First-principles data

According to r²SCAN+rVV10, the etch step (*Si)2SiBr2 + HBr(g) → (*Si)SiBr3 + *SiH (HBr breaking the Si-Si back bond; once the site has reacted with 1 HBr) on Si(111), with one H on each top Si atom (1.15 nm² cell) (remark: this method missed its lab check on barriers; other bonds change too) has an activation barrier (from the adsorbed state) of 1.89 eV, a transition-state energy (relative to the separated reactants) of 1.66 eV, a reverse barrier of 0.39 eV and an overall barrier (largest rise from any state to a later one) of 1.89 eV. According to HSE06-D3(BJ)//r²SCAN+rVV10 with a ωB97M-V cluster correction, the reaction Ta-O-H* + SiH3(NiPr2) → Ta-O-SiH3* + HNiPr2 (next cycle's ligand exchange; following O-H* + TaCl5 → O-TaCl4* + HCl and then O-TaCl4* + H2O → O-TaCl3(OH)* + HCl and then O-TaCl3(OH)* + H2O → O-TaCl2(OH)2* + HCl and then O-TaCl2(OH)2* + H2O → O-TaCl(OH)3* + HCl and then O-TaCl(OH)3* + H2O → O-Ta(OH)4* + HCl; the grafted Ta is bonded to one O and one OH of the surface) on α-cristobalite SiO2(101) surface with 4.9 single silanol groups/nm² (A_cell = 1.63 nm²) (remark: r2SCAN+rVV10 missed its lab check on barriers; a barrierless path may exist; a higher saddle may lie on the way; the saddle covers only a later part of the step) has an activation barrier (from the start of the path) of 0.00 eV, a transition-state energy (relative to the separated reactants) of -1.03 eV and an overall barrier (largest rise from any state to a later one, desorption included) of 0.55 eV. According to r²SCAN+rVV10, the etch step (*Ge)(*GeH)2GeI + HI(g) → (*GeH)2GeI2 + *GeH (HI breaking the Ge-Ge back bond) on (110) surface of germanium with every outermost atom terminated by a single hydrogen atom (A_cell = 1.36 nm²) (remark: this method missed its lab check on barriers; other bonds change too) has an activation barrier (from the adsorbed state) of 1.95 eV, a transition-state energy (relative to the separated reactants) of 1.75 eV, a reverse barrier of 1.97 eV and an overall barrier (largest rise from any state to a later one) of 1.95 eV. According to rev-vdW-DF2//r²SCAN+rVV10, the etch step (*N)2(*NH)Si(OCH3) + HF(g) → (*N)2SiF(OCH3)···*NH2 (HF adding across the Si-N back bond (to *NH)) on β-Si3N4(0001) with 6.0 NH2 and 6.0 NH per nm² (1.50 nm² cell) (remark: r2SCAN+rVV10 missed its lab check on barriers) has an activation barrier (from the adsorbed state) of 1.42 eV. At the RPBE//r²SCAN+rVV10 level, the reaction H2O → OH* + H* (dissociative adsorption) on bare Ta(110) (1.23 nm² cell) (remark: r2SCAN+rVV10 missed its lab check on barriers) shows an activation barrier (from the adsorbed state) of 0.21 eV, a transition-state energy (relative to the separated reactants) of 0.01 eV and a reverse barrier of 2.41 eV. At the HSE06-D3(BJ)//r²SCAN+rVV10 level, the reaction O-H* + Ta(OEt)5 → O-Ta(OEt)4* + EtOH (first ligand exchange) on hydroxylated α-Al2O3(0001) surface bearing 15.3 bridging OH per nm² (A_cell = 1.37 nm²) (remark: r2SCAN+rVV10 missed its lab check on barriers; crowded by its periodic images) shows an activation barrier (from the adsorbed state) of 0.60 eV, a transition-state energy (relative to the separated reactants) of -1.60 eV and a reverse barrier (from the adsorbed products) of 0.62 eV. According to rev-vdW-DF2//r²SCAN+rVV10, the reaction Ga(CH3)3(g) → Ga(CH3)2* + CH3* (dissociative adsorption; Ga(CH3)2 goes to the P atom and CH3 to the In atom) at two top atoms that face each other across a trough (bare In and bare P) on bare InP(110) (A_cell = 1.47 nm²) (remark: r2SCAN+rVV10 missed its lab check on barriers) has an activation barrier (from the adsorbed state) of 0.07 eV, a transition-state energy (relative to the separated reactants) of -0.95 eV, a reverse barrier of 0.02 eV and an overall barrier (largest rise from any state to a later one) of 0.07 eV. At the r²SCAN+rVV10 level, the etch step (*Ge)2SiCl2 + Cl(g) → (*Ge)SiCl3 + *Ge• (Cl• breaking the Si-Ge back bond, from the Si side; once the site has reacted with 1 Cl2) on Si0.5Ge0.5(100)-(2×1), with one Cl on each dimer atom (at a site where one Si atom starts bonded to Cl at 2.03, Cl at 2.09, Ge at 2.37, Ge at 2.43 Å, 1.22 nm² cell) (remark: this method missed its lab check on barriers; a higher saddle may lie on the way; includes the strain of a crowded layer; one random arrangement of the alloy; semilocal DFT tends to lower or remove radicals' barriers; the path was followed in a higher electronic state; the saddle covers only a later part of the step; the saddle may be that of another motion) shows an activation barrier (from the adsorbed state) of 0.02 eV. According to ωB97M-V//r²SCAN+rVV10, the reaction O-H* + Sb(NMe2)3 → O-Sb(NMe2)2* + HNMe2 (first ligand exchange) on hydroxylated HfO2 (monoclinic) (-111), 2.3 terminal + 2.3 bridging OH/nm^2 (in-plane supercell area 1.31 nm²) (remark: r2SCAN+rVV10 missed its lab check on barriers; the barrier may be largely the molecule's release from another site) has an activation barrier (from the adsorbed state) of 0.45 eV, a transition-state energy (relative to the separated reactants) of -1.38 eV, a reverse barrier (from the adsorbed products) of 0.57 eV and an overall barrier (largest rise from any state to a later one, desorption included) of 0.45 eV.